Within PBEsol, tetragonal V4Ir4Zn3Cu [I4mm] is found to have a heat of formation of -0.4 eV per atom.
tetragonal TiMn2Cd [P4/mmm] was studied in PBEsol (remark: doubtful), where its lowest zone-center optical phonon frequency (negative if imaginary) equals 118.9 cm^-1.